Calculated properties

Au1 La1 Te2 (space group #57) by r2SCAN (remark: with most of the surface rearranged) => elongation of the equilibrium crystal habit 1.02, flatness of the equilibrium crystal shape 1.154, proportion of the equilibrium particle surface occupied by the dominant facet type 26 %, area-weighted mean surface energy from the Wulff construction 0.44 J/m^2, 5 nm particle formation energy -1.111 eV/atom, sphericity of the Wulff shape 0.94
In2 Mg1 Y3 (space group #65) by r²SCAN+rVV10 => elongation of the equilibrium crystal habit 1.04, flatness of the equilibrium crystal shape 1.036, area-weighted mean surface energy from the Wulff construction 1.21 J/m^2, 5 nm particle formation energy -0.248 eV/atom, sphericity of the Wulff shape 0.95
stannite copper cadmium tin selenide (space group #121) by r²SCAN+rVV10 => elongation of the equilibrium crystal habit 1, flatness of the equilibrium crystal shape 1.38, proportion of the equilibrium particle surface occupied by the dominant facet type 25 %, area-weighted mean surface energy from the Wulff construction 0.54 J/m^2, 5 nm particle formation energy -0.330 eV/atom, sphericity of the Wulff shape 0.94
Ge1 Hf3 N1 (space group #63) by r2SCAN => elongation of the equilibrium crystal habit 1.23, flatness of the equilibrium crystal shape 1.03, proportion of the equilibrium particle surface occupied by the dominant facet type 53 %, area-weighted mean surface energy from the Wulff construction 1.904 J/m^2, 5 nm particle formation energy -0.963 eV/atom, sphericity of the Wulff shape 0.91